DFT results

| compound | symmetry | case | functional | computed bandgap [eV] |
|---|---|---|---|---|
| Mg2CaSb2 | No. 164 | -0.75% equibiaxial strain in (0001) | HSE06@PBE | 1.42 |
| Nb4CN3 | No. 166 | +1.5% [0001]/[1-100] shear strain | DFT (PBEsol) | 0.00 |